Computed values

gas-phase ligand exchange YCp3 + AlCl3 → YCp2Cl + AlCpCl2 by ωB97X-D3(BJ) => Y-Cl bond length in the first product (bond formed by the reaction) 2.50 Å, Mayer bond order of the new Y-Cl bond in the first product 0.95, Hirshfeld charge q(Y) in the first product 0.59 e, newly formed Al–C bond distance in product 2 2.19 Å, Mayer bond order (MBO) of the newly formed Al–C bond in the second product 2.18, partial atomic charge of aluminum in the second product (Hirshfeld method) 0.46 e